When the reaction ZrBr3* + F* + HBr(g) → ZrBr4* + HF(g) at a top Zr atom (originally bonded to 6 F) on β-phase ZrF<sub>4</sub>(-111) (surface unit cell of 1.80 nm²) is calculated with HSE06-D3(BJ)//r²SCAN+rVV10 (remark: not checked against measurements; a state may be metastable), the reaction energy of the ligand's uptake is 0.75 eV.

We ran LDA on defective anatase TiO<sub>2</sub> (16 f.u. cell, 4 Ti → Sb, 1 Ti vacancy) (relaxed to zero stress, lowest-energy configuration sampled, SG P1, axes as in ideal anatase, a ≤ b) (remark: the same calculation in r2SCAN+rVV10 missed its lab check) and found that its soft-mode frequency along a is 157 cm-1, its soft-mode frequency along b is 261 cm-1, its soft-mode frequency along c is 341 cm-1, its soft-mode share of the ionic permittivity along a is 0.10, its soft-mode share of the ionic permittivity along b is 0.17 and its soft-mode share of the ionic permittivity along c is 0.21.

When brittle cleavage along a (100) sheet of Rh solutes occupying Cu lattice sites in Cu in Fm-3m (1 Rh per 4 primitive in-plane unit cells (planar density 3.92 × 10¹⁴ cm⁻²), electrically neutral cell, fracture plane between layers initially 1.79 Å apart) is calculated with r²SCAN, the traction (at a rigid opening of 0.25 Å) is 19.6 GPa, the traction (at a rigid opening of 0.45 Å) is 24.9 GPa, the traction (at a rigid opening of 0.56 Å) is 25.5 GPa, the traction (at a rigid opening of 0.65 Å) is 25.1 GPa, the traction (at a rigid opening of 0.9 Å) is 22.2 GPa and the traction (at a rigid opening of 1.4 Å) is 13.3 GPa.

We ran r²SCAN+rVV10 on C-substituted o-Hf<sub>0.5</sub>Zr<sub>0.5</sub>O<sub>2</sub> (Pca2₁, polar) with C on 3.12% of anion sites and compensating vacancies on 3.12% of O sites (fully relaxed, single Hf<sub>16</sub>Zr<sub>16</sub>C<sub>2</sub>O<sub>60</sub> SQS) and found that its mean static permittivity (at fixed strain) is 24.4, its static permittivity along the long axis a (at fixed strain) is 21.0, its static permittivity along b (at fixed strain) is 25.5 and its static permittivity along the polar axis c (at fixed strain) is 26.6.

When a complex of a N substitutional on O and the Ga vacancy (N<sub>O</sub>–V<sub>Ga</sub>) in β-Ga<sub>2</sub>O<sub>3</sub> (with the Ga site 4-coordinated by O (⟨d⟩ = 1.84 Å) and the O site 3-coordinated by Ga (⟨d⟩ = 1.87 Å), net spin moment 0 μ_B at q = -2, 1 μ_B at q = -3) is calculated with r²SCAN (remark: one charge is never the lowest (negative U); a lower electronic state was found; the pair isn't bound at some charges; one vibration describes it poorly; such values missed their lab check), the Huang Rhys factor (charge -2, from the geometry of charge -3) is 26, the effective phonon energy (charge -2, along the -2/-3 configuration coordinate) is 55 meV and the effective phonon energy (charge -3, along the -2/-3 configuration coordinate) is 31 meV.

When a complex of substitutional Au and Li at an interstitial site (Au<sub>Si</sub>–Li<sub>i</sub>) in diamond cubic Si in Fd-3m (lowest-energy configuration for each charge state) is calculated with HSE (remark: the spin is unsure), the relaxation volume (charge +1, Fermi level at the valence band top) is 9.8 Å³, the relaxation volume (charge +1, Fermi level at the conduction band bottom) is 7.0 Å³, the slope of the formation energy with tensile biaxial strain in the (001) plane (charge +1, Fermi level at the valence band top) is -75 meV/%, the slope of the formation energy with tensile strain under uniaxial stress along [110] (charge +1, Fermi level at the valence band top, minimum over orientations) is -37 meV/% and the slope of the formation energy with tensile strain under uniaxial stress along [110] (charge +1, Fermi level at the valence band top, maximum over orientations) is -33 meV/%.

We ran harmonic transition-state theory on rev-vdW-DF2 on the reaction SiBr2I* → SiBr2* + I* on Mo/Si-terminated tetragonal MoSi2(110) (remark: this method missed its lab check on barriers; further bonds break past the saddle) and found that its log10 of the forward rate constant in s⁻¹ (200 °C) is 10.8, its log10 of the forward rate constant in s⁻¹ (300 °C) is 11.1, its log10 of the forward rate constant in s⁻¹ (400 °C) is 11.3 and its log10 of the backward rate constant in s⁻¹ (300 °C, per site at unit coverages) is 8.3.

We ran r²SCAN on Ta diffusing interstitially in hafnon (HfO<sub>4</sub>Si) (path: the lowest for long-range travel along one line, charge +2) (remark: a rival form or path lies close; the supercell may bias an open shell's anisotropy; not checked against measurements) and found that its slope of the migration barrier with tensile biaxial strain in the (001) plane is -119 meV/%, its slope of the migration barrier with tensile strain under uniaxial stress along [100] (minimum over orientations) is -58 meV/% and its slope of the migration barrier with tensile strain under uniaxial stress along [100] (maximum over orientations) is -55 meV/%.

We ran r²SCAN+rVV10 on the etch step (*N)2(*NH)SiBr + HF(g) + H2O(g) → (*N)2SiBrF···*NH2 + H2O(g) (HF adding across the Si-N back bond (to *NH), with H2O as the proton's relay) on β-Si3N4(0001) with 6.0 NH2 and 6.0 NH per nm² (1.50 nm² cell) (remark: this method missed its lab check on barriers; a proton is already shared or passed in the adsorbed state) and found that its activation barrier (from the adsorbed state) is 1.85 eV.

When an In atom (neighbours O at 2.14, 2.17, 2.17, 2.22 and 2.38 Å; H at 1.89 Å; nearest metal Ga at 3.13 Å; 1.89 Å from the defect) at interstitial H (charge -1; as H on metal; nearest metals In at 1.9 Å, In at 2.3 Å, Ga at 3.0 Å, Ga at 3.1 Å and In at 3.2 Å) in amorphous oxide of In and Ga in the atomic ratio 2:1 is calculated with r²SCAN (remark: such values missed their lab check, which had only other elements; a learned potential made the glass; usually not the lowest form at this charge), the quadrupole coupling C_Q of ¹¹⁵In is 181 MHz and the field-gradient asymmetry η is 0.76.

We ran transition-state theory on r²SCAN+rVV10 on the reaction Si-H + HCl → Si-Cl + H2 of one molecule with one Si-H bond in silicon-rich hydrogenated amorphous silicon nitride (SiN:H) with 13% H (modelled as Si52N56H16) (at one 1.48 Å bond picked as typical, with the attacked Si bonded to 1 H and 3 N, and the leaving H to 1 Si) (remark: not checked against measurements; the glass is a bond-switching model; no tunnelling or back reaction) and found that its log10 of the prefactor in s⁻¹ (including the zero-point term, 25 °C) is 13.4, its log10 of the rate constant in s⁻¹ (once the molecule is beside the bond, 400 °C) is 0.2, its log10 of the rate per bond in s⁻¹ (in equilibrium with the gas at 1 bar, 400 °C) is -4.0, its log10 of the prefactor in s⁻¹ (including the zero-point term, 400 °C) is 13.2, its log10 of the rate constant in s⁻¹ (once the molecule is beside the bond, 900 °C) is 5.7 and its log10 of the rate per bond in s⁻¹ (in equilibrium with the gas at 1 bar, 900 °C) is 0.4.

When the reaction CH3* + H* → CH4(g) (recombinative desorption) at two bonded surface atoms (Ga-CH3 and N-H) on otherwise bare GaN(10-10) with its in-plane lattice constants changed by +1.5% (surface cell area 1.35 nm²) is calculated with RPBE//r²SCAN+rVV10 (remark: r2SCAN+rVV10 missed its lab check on barriers), the activation barrier is 2.33 eV and the reverse barrier (from the adsorbed products) is 1.14 eV.

We ran optB86b-vdW on r²SCAN geometries on a Ge substitutional on Hf (Ge<sub>Hf</sub>) in CHf in Fm-3m (remark: not checked against measurements) and found that its solution energy (against bulk Ge and bulk Hf) is 6.61 eV.

When the reaction O-H* + Ta(NMe2)5 → O-Ta(NMe2)4* + HNMe2 (first ligand exchange) on hydroxylated monoclinic-phase ZrO<sub>2</sub>(-111) slab with 2.3 on-top OH, 2.3 bridging OH and 2.3 H<sub>2</sub>O per nm² (surface cell area 1.33 nm²) is calculated with ωB97M-V//r²SCAN+rVV10 (remark: r2SCAN+rVV10 missed its lab check on barriers), the activation barrier (from the adsorbed state) is 0.09 eV, the transition-state energy (relative to the separated reactants) is -0.93 eV and the reverse barrier (from the adsorbed products) is 0.59 eV.

We ran DD-PBE0 on HSE06 geometries on a Cr substitutional on Si (Cr<sub>Si</sub>) in zinc blende CSi (3C polytype, charge +1, spin 1/2, about D2d symmetry, nucleus: Si with 4 C at 1.88 to 1.89 Å, 4.36 Å from the atom with the most spin, mean of 4 alike) (remark: the isotropic part lacks core polarization) and found that its isotropic ²⁹Si hyperfine coupling a is -0.87 MHz and its axial ²⁹Si hyperfine coupling b (A∥ = a + 2b) is -0.24 MHz.

We ran ωB97X-D3(BJ) on the gas-phase protolysis Ir(acac)(CO)<sub>2</sub> + CH<sub>3</sub>SH → Ir(CH<sub>3</sub>S)(CO)<sub>2</sub> + Hacac (Hacac: acetylacetone (enol), acac: acetylacetonate) and found that its Ir-O distance (reacting bond in the first reactant) is 2.04 Å, its Ir-O Mayer bond order (reacting bond in the first reactant) is 0.94, its Hirshfeld charge on the Ir in the first reactant is 0.09 e, its H-S distance (reacting bond in the second reactant) is 1.34 Å and its H-S Mayer bond order (reacting bond in the second reactant) is 0.98.